Simulation summary

- a-InGaZnO4 at a low density of 5.24 g/cm³, O atom (bonded to 1 In and 2 Ga; 3.53 Å from the defect) at an O vacancy holding one H (charge -1; as H on metal; the missing O was bonded to 2 Ga and 1 Zn; nearest metals Zn at 1.5 Å, Ga at 1.7 Å, Ga at 2.1 Å, In at 3.3 Å and In at 3.8 Å): LAK on r2SCAN geometries (remark: such values missed their lab check; a learned potential made the glass; metals trap two of the electrons, and in HSE06 such forms are almost never as stable as charge +1) ¹⁷O quadrupole coupling constant (C_Q) 5.49 MHz